First-principles data

AlZnPS (R3, rhombohedral) / r2SCAN meta-GGA / total magnetic moment per atom: 0.00 Bohr magnetons per atom
CaLu4Au5 (Cmcm) / r2SCAN meta-GGA / formation enthalpy: -0.91 eV per atom
GaH3 (gallium hydride) (P2_1/c, monoclinic) / r2SCAN+D4 / total magnetic moment per atom: 0.00 Bohr magnetons per atom
NdTcB2O8 (C2) / r2SCAN+rVV10 / G: 26 GPa / modulus of elasticity in tension: 62 GPa
Mn4TlAs3 (manganese thallium arsenide) (P4/mmm, tetragonal) / r2SCAN meta-GGA / V/N: 21.8 A^3/atom
TlYF6 (thallium yttrium fluoride) (Amm2, orthorhombic) / optB86b-vdW / crystallographic density Dx: 6.99 g/cm³
Ru4MgRbSiAs3 (I4/mmm, tetragonal) / PBEsol, fully quasi-harmonic / full-QHA αV/3 at 300 K (PBEsol): 12.9 10⁻⁶/K
WSi4ON6 (P-6m2, hexagonal) / r2SCAN+rVV10 / crystallographic density Dx: 5.28 g/cm³ / E_hull (compound itself excluded from the hull): 63 meV/atom / E_coh per atom: 6.34 eV per atom
chalcopyrite GaCuTe2 / r2SCAN+rVV10 / reaction energy for loss of solid Te: 0.43 eV per Te atom / first-step mass loss due to Te release: 39.4 %
ScOBr (Pmmn, orthorhombic) / DFT (PBE) / total magnetic moment per atom: 0.00 Bohr magnetons per atom
WSeICl2 (Immm, orthorhombic) / r2SCAN+rVV10 / total magnetic moment per atom: 0.00 Bohr magnetons per atom
NaPrMn2O6 (sodium praseodymium manganese oxide) (Cmmm, orthorhombic) / r2SCAN meta-GGA / V/N: 10.5 A^3/atom